Crystal & Space group & Case & Theory & Remark & Result \\
\hline
amorphous 1:1:4 indium-gallium-zinc oxide & - & O atom (bonded to 1 Ga and 2 Zn; to 1 Ga and 3 Zn without the defect; 2.69 Å from the defect) at an O vacancy holding one H (charge +1; as H on metal; the missing O was bonded to 1 In, 1 Ga and 2 Zn; nearest metals Ga at 1.9 Å, Zn at 2.0 Å, In at 2.5 Å, Zn at 2.6 Å and Zn at 3.3 Å) & HSE06 on r²SCAN geometries & such values missed their lab check; a learned potential made the glass; the sign means little, as η is near 1 & oxygen-17 quadrupolar coupling C_Q -1.83 MHz \\
second transition state in the aqueous cleavage of the Si-O bond of Si(C3H7)(OH)2-OSiH3 (a cluster model of a low-k film or a silane's monolayer) by OH⁻ & - & 3 further explicit waters, etchant at 1 mol/L, associative path; at this point: Si-O breaks & B3LYP-D4/C-PCM & - & distance between the central Si and the leaving O 2.245 Å; unsigned wavenumber of the imaginary mode 170 1/cm \\
bare Mo(110) & - & reaction RuO4 → RuO3* + O* (dissociative adsorption), 1.12 nm² cell & r²SCAN+rVV10 & this method missed its lab check on barriers; a lower path may exist; no saddle was found & activation energy relative to the initial point of the path 0.00 eV \\
amorphous InGaZnO$_{4}$ surface at a coverage of 6.9 OH per nm² & - & N atom (in C6H17N2OZr; bonded to 2 C and Zr, and to Ga of the surface) of the adsorbed product of the step O-Zr(NEtMe)3* + H2O → O-Zr(NEtMe)2(OH)* + HNEtMe (earlier: Zr(NEtMe)4 binds at O-H and loses NEtMe as HNEtMe), coverage 0.86 per nm² & r²SCAN ΔSCF on r²SCAN+rVV10 geometries & not checked against measurements; one small patch, and a learned potential made the glass; the surface is metastable, as it has a lower form; the product may have lower forms & N 1s binding energy shift relative to N bonded to 2 C and Zr in gas-phase TEMAZ 0.82 eV; initial-state part of the N 1s shift (relative to N bonded to 2 C and Zr in gaseous Zr(NEtMe)4) 1.65 eV; final-state (screening) part of the N 1s shift (relative to N bonded to 2 C and Zr in gaseous Zr(NEtMe)4) -0.83 eV \\
W(110) (clean surface) & - & reaction C6H6N* + H2 → aniline + H* at a full inhibitor layer of aniline (bound by aniline → C6H6N* + ½ H2; 2.0 per nm²), 1.48 nm² cell, gas at 10 Pa & transition-state theory on rev-vdW-DF2//r²SCAN+rVV10 & r2SCAN+rVV10 missed its lab check on layers' densities and losses; a barrierless path may exist; the saddle covers only part of the step & log10 of the rate constant of the reverse reaction in s⁻¹ at 250 °C 6.6; log10 of the reactive sticking coefficient at 250 °C -15.3 \\
gas-phase ion-pair dissociation e⁻ + BBrI$_{2}$ → BBrI⁺ + I⁻ + e⁻ & - & - & r²SCAN-D4//ωB97X-D3(BJ) & not checked against measurements & thermochemical threshold E$_{th}$(0 K) 7.28 eV \\
amorphous 2:3:1 indium-gallium-zinc oxide & - & Ga atom (neighbours O at 1.86, 1.87 and 1.93 Å; nearest metal Ga at 3.04 Å; 1.7 Å from the defect) with the most spin in its sphere at an O vacancy (charge +1; the missing O was bonded to 1 In and 2 Ga; nearest metals Ga at 1.7 Å, In at 2.1 Å, Ga at 2.6 Å, Ga at 2.6 Å and Ga at 3.4 Å) & HSE06 on r²SCAN geometries & a learned potential made the glass; this form is never the stable one in HSE06 & site-projected s spin magnetisation (PAW sphere) 0.133 electrons; l = 1 projected spin population in the atom's PAW augmentation sphere 0.110 electrons; on-site d spin population (PAW sphere) 0.009 electrons \\
diamond-cubic Ge & - & Cu$_{\mathrm{Ge}}$, charge -3, no free-carrier scattering, 1e20 defects/cm³ & r²SCAN + T-matrix and Boltzmann transport & this method missed its lab check on dopants that give free carriers; sensitive to a small gap between the defect's levels & lattice contribution to the thermal conductivity at 200 K 56.3 W m-1 K-1; lattice contribution to the thermal conductivity at 400 K 31.3 W m-1 K-1; lattice contribution to the thermal conductivity at 600 K 21.8 W m-1 K-1 \\
acid hydrolysis of the Si–O bond in the SiO$_{2}$ cluster model Si(OH)$_{3}$-OSi(OH)$_{3}$ by aqueous H$_{3}$O⁺ & - & 1 further explicit water, etchant at 1 mol/L, associative path & ωB97M-V/SMD//B3LYP-D4 & this method missed its lab check; with so few waters the separated reactants lie too high, so the etchant seems too reactive & ΔE$_{el}$(separated reactants → reactant complex) -42.9 kJ/mol; E$_{el}$(TS1) − E$_{el}$(separated reactants) for Si–O bond formation with H transfer 16.1 kJ/mol; electronic energy of the intermediate adduct with respect to the isolated reactants 14.4 kJ/mol; relative electronic energy of transition state 2 (Si-O scission and H transfer, separated reactants as zero) 28.5 kJ/mol; E$_{elec}$(PC) rel. to isolated reactants -22.7 kJ/mol \\
a-HfO$_{2}$ with a surface OH coverage of 6.7 per nm² & - & reaction [C6H6N]* + Hf(MeCp)2Me(OMe) → Me* + [C6H6N]Hf(MeCp)2(OMe) (Hf(MeCp)2Me(OMe) = methoxo(methyl)bis(methylcyclopentadienyl)hafnium) at a full inhibitor layer of aniline (bound by aniline + OH* → C6H6N* + H2O; 4.2 per nm²), 1.19 nm² cell & optB88-vdW//r²SCAN+rVV10 & not checked against measurements; one patch of a glass that a learned potential made & energy change of reaction from isolated reactants to adsorbed products -0.75 eV; ΔE$_{rxn}$ (separated reactants → separated products) 0.48 eV \\
aqueous cleavage of the Si-O bond of SiH2(SiH3)-OH (a cluster model of silicon) by HF with H3O⁺ & - & 3 further explicit waters, etchant at 1 mol/L, its parts already together, an alternative to the lowest path found, direct path with no adduct & r²SCAN-D4/SMD//B3LYP-D4 & this method missed its lab check & Δ‡G at 25 °C (greatest increase from the reactants or any preceding local minimum) 55.1 kJ/mol \\
otherwise clean Si(001)-2×1 & - & band of the Si-H stretch of SiH bonded to three Si (2 modes per cell) at the reacting site before the step H* + H* → H2(g) (at the two atoms of one dimer (Si-H and Si-H)), 2.4 nm² cell & PBEsol & not checked against measurements; rough, from few k-points & I$_{IR}$ per cell (in-plane, x + y) 34 km/mol \\
zinc-blende GaAs & F-43m & interstitial Ir, net spin 1 μB at charge 0 and 0 μB at charge -1 & r²SCAN & this method missed its lab check & (0/-1) defect level above the top of the valence band 0.83 eV; (0/-1) defect level below the bottom of the conduction band 0.13 eV \\
amorphous 1:4:1 indium-gallium-zinc oxide & - & O atom (bonded to 1 In and 3 Ga; 2.84 Å from the defect) at an O vacancy (charge 0; the missing O was bonded to 3 Ga; nearest metals Ga at 1.6 Å, Ga at 1.7 Å, Ga at 2.4 Å, Ga at 2.8 Å and Ga at 3.2 Å) & r²SCAN & not checked against measurements; a learned potential made the glass; with the core hole its sign may differ & O 1s binding energy shift without final-state effects, relative to the O average in the defect-free film 0.49 eV; initial-state O 1s core-level binding energy shift relative to the same atom in the defect-free structure -0.02 eV \\
La-substituted wurtzite GaN (16.7% cation-site substitution) & - & (0001) film at -2% biaxial strain, one quasi-random Ga40La8N48 cell, single domain & r²SCAN & not checked against measurements & 33 component of the piezoelectric stress tensor e 0.56 C/m2; 31 component of the piezoelectric stress tensor e -0.65 C/m2; 15 component of the piezoelectric stress tensor e -0.56 C/m2; effective e$_{31}$ of a clamped film -0.85 C/m2 \\
molecular O$_{2}$ trapped interstitially in an amorphous In/Ga/Zn oxide, In:Ga:Zn = 5:1:3 & - & at a site beside a void where it rests at charge 0 as a triplet O2 molecule, with O bonded to Zn at 2.47 Å, In at 2.64 Å, and O bonded to Zn at 2.40 Å & HSE06 & a learned potential made the glass; not checked against measurements, and a related check on crystals missed; one site in one model; includes a lasting rearrangement of the glass & effective correlation energy U 0.65 eV \\